Computed values

r²SCAN predicts that silver bismuth fluoride (AgBi$_{2}$F$_{11}$) in Ibam has a volume of 16 Å³/atom.